Simulation summary

DFT-PBEsol predicts that SiO2 (silica) (P6222, No. 180) has an E_form of -2.88 eV/atom. As measured, SiO2 (phase not stated) has a formation enthalpy of -911 kJ/mol.
WC gives Fe1 Hf2 In1 (P4/mmm, No. 123) (remark: doubtful: it includes the strain energy of another functional's geometry) an E_form of -0.21 eV/atom.
DFT-r2SCAN predicts that SrPt2CuSi2 (P-3m1) has an E_form of -0.79 eV/atom.
r2SCAN+D3(BJ) gives a sheet of WMoSSe3 (Pm) (1 layer) an E_form of -0.68 eV/atom.
DFT-HSE06 predicts that Ag2In2Sn (P4/mbm) (remark: doubtful: it includes the strain energy of another functional's geometry) has an E_form of 0.06 eV/atom.
optB88-vdW gives C2 Hf3 Nb1 Si2 (P3m1, No. 156) (remark: doubtful: it includes the strain energy of another functional's geometry) an E_form of -0.82 eV/atom.
N12 gives In1 Zr5 (Cmmm, No. 65) (remark: doubtful: it includes the strain energy of another functional's geometry) an E_form of -0.15 eV/atom.
DFT-r2SCAN predicts that Ag1 Cu2 Pd3 Ta2 (I4/mmm, No. 139) has an E_form of -0.13 eV/atom.
vdW-DF-cx predicts that Mg1 Rh4 Zr3 (R-3m, No. 166) (remark: doubtful: it includes the strain energy of another functional's geometry) has an E_form of -0.78 eV/atom.
MACE-MPA-0 (machine-learned potential) gives Mo2 Ti1 (I4/mmm, No. 139) an E_form of -0.16 eV/atom.
PET-OMAD-S (machine-learned potential) gives Cu2 Si2 Y1 (I4/mmm, No. 139) an E_form of -0.66 eV/atom.
SevenNet-0 (machine-learned potential) gives Br2 H1 Tl1 (I4/mcm, No. 140) an E_form of -0.66 eV/atom.
r2SCAN+D3(BJ) predicts that Hf3 S2 Se1 Te3 (R3, No. 146) has an E_form of -1.37 eV/atom.
optB88-vdW predicts that Au1 Hf1 Ta1 (P4/nmm, No. 129) (remark: doubtful: it includes the strain energy of another functional's geometry) has an E_form of -0.37 eV/atom.
r2SCAN+SOC gives Hf1 Nb1 Sn1 Ti1 (P4mm, No. 99) (remark: doubtful: it includes the strain energy of another functional's geometry) an E_form of -0.29 eV/atom.
DFT-PBEsol predicts that Hf2 Mo1 Si4 Ti3 (Pm, No. 6) has an E_form of -0.80 eV/atom.